Calculated properties

We ran rev-vdW-DF2 on the band of the Si-O stretch of O bonded to Hf and Si (mixed with the Hf-O stretch of O bonded to Hf and Si; one mode per cell) at the reacting site after the step O-Hf(C5H5)2Cl* + H2O → O-Hf(C5H5)2(OH)* + HCl (earlier: HfCp2Cl2 binds at O-H and loses Cl as HCl) on α-cristobalite SiO$_2$(101) with a single-silanol density of 4.9 nm⁻² (1.6 nm² cell) (remark: the product may have lower forms) and found that its mean length of the stretching bonds is 1.602 Å.
When the band of the N-H stretch of NH bonded to two Si (2 modes per cell) on amorphous Si3N4 with 4.3 F and 4.3 NH per nm² (1.2 nm² cell) is calculated with rev-vdW-DF2 (remark: one small patch, and a learned potential made the glass), the mean length of the stretching bonds is 1.020 Å.